Relaxed structures from a DFT study of interstitial F at the As core of the 30° Shockley partial in GaAs (F-43m)

They can include metastable forms and reference structures, such as a clean host or a free molecule. Learned potentials proposed many of the starting structures, and made any amorphous part.

The defect in the dipole's cell (As288FGa288, charge +1), relaxed in r2SCAN:
577
Lattice="21.4436 -19.6645 0.9696 20.3312 19.6645 -0.8532 0 0 16.0337" pbc="T T T"
As 12.517 9.442 -0.357
Ga 28.727 10.22 -0.29
As 17.213 6.137 -0.18
As 24.159 6.119 -0.152
Ga 26.465 6.933 -0.206
As 19.495 9.393 -0.163
As 26.431 9.384 -0.211
Ga 14.854 10.235 -0.23
Ga 21.811 10.199 -0.158
As 14.862 12.689 -0.205
Ga 24.107 13.454 -0.152
As 21.924 2.85 -0.07
Ga 17.295 3.686 -0.113
Ga 24.228 3.668 -0.097
Ga 19.534 6.942 -0.15
As 21.8 12.651 -0.123
Ga 17.194 13.494 -0.131
As 24.108 15.904 -0.073
Ga 22.031 0.398 0.046
As 17.248 15.947 -0.046
Ga 19.577 16.776 -0.019
As 12.968 -0.458 0.13
Ga 15.221 0.418 0.052
Ga 26.86 -2.859 0.236
Ga 12.985 -2.922 0.281
As 29.293 -6.937 0.401
As 31.641 -3.586 0.395
Ga 10.723 -6.29 0.462
Ga 31.623 -6.066 0.496
As 10.743 -3.872 0.461
As 8.392 -7.009 0.591
Ga 6.071 -2.969 0.736
Ga 33.997 -2.807 0.861
As 6.088 -0.508 0.909
Ga 3.867 0.412 0.977
As 41.215 -0.425 1.101
Ga 38.925 0.411 1.16
As 4.121 2.869 1.231
As 34.159 -0.366 1.278
Ga 6.436 3.727 1.376
As 6.632 6.164 1.36
Ga 34.486 3.748 1.505
As 34.525 6.191 1.534
Ga 8.991 6.936 1.581
Ga 11.333 10.261 1.623
As 32.189 2.993 1.673
As 13.725 6.153 1.732
Ga 29.912 6.994 1.67
As 29.894 9.434 1.691
As 9.573 -0.59 1.758
As 11.585 2.83 1.797
Ga 27.685 3.675 1.849
As 27.627 6.131 1.789
Ga 16.052 6.964 1.812
As 16.017 9.415 1.789
As 22.968 9.386 1.842
Ga 18.341 10.219 1.84
Ga 25.278 10.196 1.803
As 25.266 12.647 1.834
As 18.453 2.858 1.918
As 25.389 2.852 1.911
Ga 13.873 3.704 1.859
Ga 20.764 3.671 1.923
As 20.692 6.123 1.864
Ga 23.004 6.934 1.853
As 18.343 12.673 1.876
Ga 20.661 13.483 1.894
As 23.221 -0.422 2.048
As 30.041 -0.411 1.954
Ga 25.523 0.4 2.009
As 20.699 15.939 1.979
Ga 23.011 16.761 1.964
As 16.281 -0.415 2.111
Ga 11.785 0.38 2.073
Ga 18.582 0.409 2.07
As 18.719 -16.789 2.209
Ga 21.024 -15.955 2.178
As 21.042 -3.686 2.189
Ga 16.409 -2.869 2.214
Ga 23.355 -2.872 2.191
As 21.099 -13.502 2.251
Ga 16.495 -12.667 2.311
Ga 23.415 -12.68 2.264
As 16.5 -10.217 2.333
As 23.445 -10.226 2.288
Ga 18.807 -9.404 2.29
Ga 25.768 -9.412 2.329
As 18.787 -6.952 2.272
As 25.765 -6.957 2.304
Ga 14.154 -6.156 2.349
Ga 21.098 -6.138 2.256
As 14.114 -3.701 2.303
As 28.051 -3.68 2.284
Ga 30.371 -2.822 2.32
Ga 28.091 -6.135 2.377
Ga 9.554 -2.993 2.4
Ga 32.167 0.653 2.376
As 30.449 -10.255 2.486
Ga 11.875 -9.435 2.462
As 11.857 -6.988 2.487
As 32.793 -6.931 2.537
Ga 7.241 -6.217 2.617
As 7.26 -3.774 2.675
Ga 7.481 0.4 2.744
Ga 35.137 -6.147 2.759
As 35.187 -3.691 2.844
Ga 37.542 -2.889 2.938
As 2.807 -0.436 2.989
Ga 0.527 0.416 3.043
As 37.784 -0.436 3.147
Ga 35.502 0.367 3.243
As 7.799 2.82 3.232
As 35.611 2.856 3.46
Ga 10.183 3.615 3.622
As 10.177 6.088 3.606
Ga 33.378 6.992 3.558
Ga 31.085 3.845 3.688
As 31.053 6.259 3.677
Ga 12.516 6.944 3.706
As 12.501 9.414 3.653
Ga 28.742 10.215 3.718
As 28.845 2.857 3.84
As 17.211 6.132 3.833
Ga 26.472 6.943 3.799
As 19.5 9.397 3.846
As 26.438 9.394 3.796
Ga 14.836 10.227 3.779
As 14.848 12.686 3.808
As 14.993 2.857 3.892
As 21.929 2.852 3.937
Ga 17.306 3.68 3.917
Ga 24.23 3.668 3.91
As 24.168 6.121 3.855
Ga 19.531 6.943 3.862
Ga 21.817 10.209 3.851
As 21.82 12.665 3.884
Ga 17.18 13.489 3.883
Ga 24.133 13.479 3.855
As 24.179 15.94 3.929
Ga 22.066 0.401 4.043
Ga 28.914 0.377 3.979
As 17.227 15.944 3.975
Ga 19.553 16.771 3.997
As 19.77 -0.418 4.064
As 26.628 -0.425 4.057
Ga 15.073 0.406 4.091
As 22.145 -16.786 4.186
Ga 17.569 -15.962 4.232
Ga 24.455 -15.947 4.225
As 17.576 -3.689 4.216
As 24.53 -3.693 4.219
Ga 19.879 -2.87 4.184
As 12.743 -0.435 4.2
As 17.635 -13.503 4.298
As 24.575 -13.495 4.271
Ga 19.942 -12.681 4.265
Ga 26.906 -12.672 4.335
As 19.961 -10.225 4.291
As 26.947 -10.216 4.349
Ga 15.347 -9.41 4.349
Ga 22.276 -9.408 4.289
As 15.325 -6.961 4.338
As 22.263 -6.955 4.27
Ga 17.629 -6.141 4.278
Ga 24.583 -6.145 4.293
Ga 12.943 -2.887 4.3
Ga 26.848 -2.868 4.252
As 13.048 -10.236 4.433
As 29.297 -6.931 4.408
As 31.657 -3.583 4.4
Ga 29.283 -9.401 4.462
Ga 10.671 -6.139 4.482
Ga 31.628 -6.063 4.502
As 10.635 -3.654 4.492
As 8.389 -7.002 4.605
Ga 6.166 -2.911 4.717
As 6.408 -0.443 4.815
Ga 34.037 -2.844 4.854
Ga 4.081 0.411 4.938
Ga 32.253 0.649 4.859
As 41.138 -0.429 5.135
Ga 38.852 0.415 5.206
As 4.244 2.869 5.203
Ga 6.592 3.682 5.243
As 34.376 -0.432 5.274
As 6.647 6.142 5.358
Ga 34.507 3.755 5.484
As 34.532 6.196 5.542
As 32.227 2.974 5.637
Ga 8.985 6.942 5.565
Ga 11.331 10.262 5.628
As 11.392 2.788 5.72
As 13.689 6.119 5.74
Ga 29.908 6.999 5.708
As 29.895 9.435 5.712
Ga 13.737 3.658 5.826
Ga 27.677 3.679 5.827
As 27.623 6.134 5.797
Ga 16.025 6.941 5.817
As 16.004 9.397 5.792
Ga 18.333 10.209 5.846
Ga 25.276 10.191 5.812
As 25.26 12.641 5.847
As 30.243 -0.352 5.948
As 18.467 2.856 5.934
As 25.383 2.851 5.919
Ga 20.774 3.671 5.936
As 20.695 6.123 5.871
Ga 23.006 6.933 5.859
As 22.968 9.384 5.85
As 18.344 12.664 5.879
Ga 20.664 13.483 5.895
Ga 23.028 16.774 5.948
Ga 18.604 0.406 6.044
Ga 25.485 0.398 6.047
As 20.713 15.939 5.973
As 16.31 -0.422 6.065
As 23.195 -0.425 6.075
As 18.699 -16.787 6.227
Ga 21.006 -15.952 6.201
As 21.038 -3.688 6.204
Ga 16.413 -2.875 6.211
Ga 23.35 -2.874 6.203
As 21.094 -13.498 6.263
Ga 16.5 -12.663 6.318
Ga 23.412 -12.671 6.274
As 16.5 -10.214 6.347
As 23.446 -10.218 6.298
Ga 18.807 -9.402 6.301
Ga 25.771 -9.402 6.342
As 18.784 -6.951 6.287
As 25.773 -6.946 6.313
Ga 14.161 -6.162 6.345
Ga 21.096 -6.139 6.269
As 14.12 -3.708 6.285
As 28.074 -3.659 6.288
Ga 30.399 -2.784 6.319
Ga 11.626 0.383 6.27
Ga 11.877 -9.443 6.438
As 11.865 -7 6.432
Ga 28.102 -6.119 6.384
As 30.452 -10.252 6.491
As 32.789 -6.93 6.547
Ga 7.229 -6.221 6.63
Ga 9.522 -3.011 6.62
As 7.225 -3.778 6.709
Ga 35.13 -6.145 6.778
As 35.17 -3.688 6.879
As 2.862 -0.421 6.912
Ga 7.349 0.431 6.94
Ga 37.519 -2.878 6.959
Ga 0.572 0.419 6.991
As 9.515 -0.616 7.25
As 37.695 -0.419 7.203
Ga 35.401 0.445 7.335
As 7.761 2.853 7.266
As 35.591 2.903 7.482
Ga 10.151 3.611 7.634
As 10.16 6.088 7.604
Ga 33.371 6.997 7.567
Ga 31.087 3.726 7.675
As 31.072 6.179 7.677
Ga 12.497 6.942 7.71
As 12.498 9.412 7.658
Ga 28.728 10.215 7.726
As 28.817 2.882 7.839
As 17.207 6.134 7.836
Ga 26.466 6.931 7.81
As 26.432 9.382 7.805
Ga 14.836 10.218 7.785
As 14.856 12.677 7.811
Ga 29 0.438 7.912
As 21.932 2.848 7.949
As 14.957 2.854 7.859
Ga 17.274 3.685 7.904
Ga 24.234 3.667 7.92
As 24.161 6.118 7.865
Ga 19.529 6.941 7.867
As 19.495 9.393 7.854
Ga 21.812 10.203 7.858
As 21.806 12.658 7.893
Ga 17.188 13.487 7.884
Ga 24.115 13.469 7.863
As 24.134 15.925 7.937
As 26.701 -0.412 8.033
As 17.245 15.942 7.969
Ga 19.574 16.774 7.994
As 19.729 -0.418 8.084
Ga 15.218 0.414 8.071
Ga 22.032 0.396 8.063
As 22.187 -16.785 8.172
Ga 24.513 -15.954 8.182
As 17.561 -3.685 8.229
As 24.54 -3.684 8.225
Ga 19.867 -2.869 8.195
As 12.97 -0.454 8.157
Ga 17.566 -15.955 8.25
As 17.634 -13.499 8.31
As 24.584 -13.5 8.266
Ga 19.942 -12.677 8.275
Ga 26.915 -12.69 8.326
As 19.964 -10.223 8.301
Ga 22.279 -9.406 8.299
As 22.269 -6.953 8.278
Ga 17.617 -6.139 8.29
Ga 24.588 -6.136 8.3
Ga 12.986 -2.918 8.303
Ga 26.86 -2.859 8.253
As 13.027 -10.217 8.446
As 26.95 -10.228 8.353
Ga 15.335 -9.409 8.36
As 15.31 -6.956 8.352
As 29.293 -6.933 8.417
As 31.64 -3.585 8.411
Ga 29.281 -9.403 8.466
Ga 10.731 -6.308 8.483
Ga 31.622 -6.064 8.512
As 10.756 -3.897 8.489
As 8.396 -7.016 8.605
Ga 6.096 -2.913 8.728
Ga 33.996 -2.807 8.878
As 6.133 -0.434 8.864
Ga 3.894 0.437 8.978
As 41.211 -0.427 9.11
Ga 38.923 0.412 9.174
As 4.217 2.88 9.219
As 34.157 -0.366 9.296
Ga 6.576 3.692 9.252
As 6.638 6.147 9.376
Ga 34.483 3.749 9.523
As 34.524 6.192 9.552
Ga 8.981 6.944 9.562
Ga 11.332 10.261 9.634
As 11.435 2.812 9.705
As 32.188 2.993 9.692
As 13.701 6.135 9.738
Ga 29.913 6.993 9.688
As 29.894 9.433 9.709
As 9.584 -0.626 9.775
Ga 13.756 3.681 9.819
As 27.628 6.131 9.806
Ga 16.032 6.949 9.824
As 16.007 9.404 9.802
Ga 25.276 10.193 9.818
As 25.263 12.644 9.847
As 18.453 2.856 9.924
As 25.391 2.852 9.929
Ga 20.764 3.67 9.936
Ga 27.687 3.675 9.867
As 20.691 6.121 9.879
Ga 23.003 6.932 9.869
As 22.967 9.384 9.858
Ga 18.333 10.212 9.855
As 18.339 12.667 9.89
Ga 20.658 13.481 9.907
As 30.041 -0.411 9.971
Ga 25.524 0.4 10.026
As 20.699 15.937 9.99
Ga 23.012 16.761 9.966
As 16.28 -0.415 10.131
As 23.223 -0.422 10.066
Ga 11.766 0.397 10.09
Ga 18.582 0.407 10.087
As 18.722 -16.789 10.225
Ga 21.03 -15.955 10.187
As 21.043 -3.686 10.207
Ga 16.408 -2.868 10.234
Ga 23.356 -2.872 10.208
As 21.102 -13.501 10.267
Ga 16.494 -12.666 10.328
Ga 23.42 -12.682 10.275
As 23.446 -10.227 10.305
Ga 18.807 -9.403 10.307
Ga 25.768 -9.407 10.342
As 18.787 -6.951 10.29
As 25.765 -6.954 10.32
Ga 21.099 -6.137 10.273
As 14.113 -3.698 10.325
As 28.051 -3.679 10.301
Ga 30.371 -2.821 10.337
As 16.499 -10.217 10.351
Ga 14.153 -6.155 10.369
Ga 28.091 -6.133 10.394
Ga 9.554 -3.017 10.421
Ga 32.166 0.653 10.394
As 30.451 -10.25 10.499
Ga 11.876 -9.438 10.484
As 11.859 -6.992 10.513
As 32.794 -6.931 10.552
Ga 7.236 -6.22 10.621
As 7.251 -3.777 10.67
Ga 7.492 0.396 10.745
Ga 35.136 -6.147 10.774
As 35.187 -3.691 10.859
Ga 37.542 -2.89 10.953
As 2.806 -0.435 10.975
Ga 0.527 0.416 11.046
As 37.784 -0.437 11.162
As 7.817 2.818 11.237
Ga 35.502 0.367 11.26
As 35.612 2.856 11.476
Ga 10.187 3.622 11.622
As 10.181 6.092 11.597
Ga 33.378 6.992 11.577
Ga 31.085 3.845 11.707
As 31.052 6.26 11.696
Ga 12.518 6.945 11.716
As 12.502 9.414 11.666
Ga 28.74 10.219 11.733
As 14.969 2.856 11.848
As 17.205 6.128 11.843
Ga 26.472 6.943 11.815
As 26.437 9.395 11.812
Ga 14.837 10.227 11.794
As 14.848 12.686 11.823
As 28.845 2.858 11.859
Ga 17.29 3.676 11.908
Ga 24.23 3.668 11.925
As 24.167 6.121 11.87
Ga 19.527 6.939 11.875
As 19.496 9.392 11.86
Ga 21.812 10.201 11.866
As 21.811 12.656 11.899
Ga 17.181 13.489 11.898
Ga 24.122 13.464 11.869
As 24.155 15.92 11.939
Ga 28.914 0.377 11.997
As 21.928 2.852 11.951
As 17.229 15.943 11.99
Ga 19.555 16.77 12.009
As 19.77 -0.418 12.081
As 26.628 -0.425 12.075
Ga 15.064 0.411 12.105
Ga 22.066 0.401 12.059
As 22.167 -16.787 12.188
Ga 17.57 -15.962 12.246
Ga 24.486 -15.948 12.18
As 17.577 -3.688 12.234
As 24.53 -3.693 12.236
Ga 19.88 -2.869 12.202
As 12.73 -0.425 12.214
As 17.635 -13.503 12.314
As 24.582 -13.496 12.285
Ga 19.943 -12.681 12.279
Ga 26.91 -12.665 12.327
As 19.962 -10.225 12.308
Ga 22.276 -9.409 12.304
As 22.263 -6.956 12.287
Ga 17.629 -6.14 12.296
Ga 24.583 -6.144 12.31
Ga 12.933 -2.879 12.317
Ga 26.848 -2.868 12.27
As 26.948 -10.211 12.361
Ga 15.347 -9.41 12.367
As 15.326 -6.961 12.356
As 29.298 -6.931 12.426
As 31.658 -3.583 12.416
As 13.049 -10.237 12.454
Ga 29.285 -9.401 12.475
Ga 10.667 -6.135 12.505
Ga 31.629 -6.063 12.517
As 10.626 -3.647 12.521
As 8.384 -6.996 12.617
Ga 6.14 -2.962 12.711
As 6.352 -0.506 12.769
Ga 34.038 -2.844 12.87
Ga 4.049 0.389 12.937
Ga 32.253 0.649 12.877
As 41.142 -0.429 13.143
Ga 6.522 3.736 13.108
Ga 38.855 0.414 13.218
As 4.206 2.854 13.223
As 34.377 -0.432 13.291
As 6.651 6.166 13.365
Ga 34.508 3.754 13.501
As 34.533 6.194 13.56
Ga 9.004 6.941 13.552
Ga 11.336 10.265 13.641
As 11.475 2.811 13.704
As 32.228 2.973 13.655
Ga 29.906 7.003 13.725
As 29.892 9.44 13.729
Ga 13.812 3.67 13.819
Ga 27.675 3.68 13.845
As 13.704 6.131 13.753
As 27.622 6.136 13.814
Ga 16.038 6.949 13.833
As 16.01 9.404 13.808
Ga 25.276 10.191 13.828
As 18.458 2.858 13.934
As 25.381 2.852 13.936
Ga 20.768 3.671 13.945
As 20.694 6.122 13.886
Ga 23.006 6.932 13.874
As 22.966 9.383 13.866
Ga 18.337 10.211 13.862
As 25.258 12.642 13.863
As 18.344 12.665 13.895
Ga 20.663 13.48 13.912
As 30.243 -0.353 13.966
As 20.707 15.937 13.99
Ga 23.022 16.763 13.965
As 16.307 -0.418 14.077
As 23.195 -0.425 14.092
Ga 18.601 0.409 14.059
Ga 25.485 0.399 14.064
As 18.705 -16.787 14.236
Ga 21.015 -15.952 14.201
As 21.039 -3.687 14.221
Ga 16.412 -2.872 14.226
Ga 23.351 -2.874 14.22
As 21.095 -13.499 14.276
Ga 16.501 -12.664 14.334
Ga 23.41 -12.672 14.283
As 23.446 -10.219 14.312
Ga 18.808 -9.403 14.318
As 18.786 -6.951 14.304
As 25.773 -6.946 14.33
Ga 21.097 -6.139 14.285
As 14.118 -3.707 14.297
As 28.075 -3.661 14.306
Ga 30.4 -2.785 14.336
Ga 11.633 0.41 14.287
As 16.502 -10.215 14.363
Ga 25.77 -9.402 14.355
Ga 14.16 -6.161 14.36
Ga 28.103 -6.121 14.401
As 30.456 -10.253 14.509
Ga 11.875 -9.44 14.457
As 11.862 -6.996 14.452
As 32.791 -6.928 14.563
Ga 7.229 -6.218 14.646
Ga 9.499 -2.965 14.638
As 7.211 -3.774 14.726
Ga 35.132 -6.143 14.794
As 35.172 -3.686 14.895
As 2.854 -0.43 14.929
Ga 7.19 0.24 14.932
Ga 37.522 -2.877 14.974
Ga 0.565 0.413 15.007
As 37.7 -0.418 15.219
As 9.476 -0.543 15.268
As 7.134 2.697 15.25
Ga 35.405 0.444 15.351
As 35.595 2.902 15.497
As 10.197 6.155 15.632
Ga 33.371 6.996 15.583
F 8.99 2.779 15.735
Ga 31.087 3.727 15.691
Ga 10.69 3.781 15.749
As 31.072 6.179 15.693
Ga 12.546 6.987 15.731
Ga 29 0.438 15.929
As 14.983 2.862 15.882
As 28.816 2.882 15.856
As 26.701 -0.412 16.05
As 19.727 -0.416 16.099
As 22.168 -16.789 16.187
Ga 24.479 -15.945 16.204
As 17.561 -3.684 16.244
As 24.54 -3.685 16.242
Ga 19.866 -2.867 16.211
Ga 17.571 -15.957 16.263
As 17.635 -13.5 16.326
As 24.576 -13.496 16.283
Ga 19.943 -12.679 16.291
Ga 26.905 -12.689 16.339
As 19.965 -10.224 16.317
Ga 22.279 -9.407 16.315
As 22.269 -6.953 16.295
Ga 17.618 -6.138 16.305
Ga 24.589 -6.138 16.317
As 26.948 -10.229 16.369
Ga 15.336 -9.409 16.376
As 15.311 -6.957 16.367
As 13.028 -10.217 16.461
Ga 29.281 -9.408 16.485
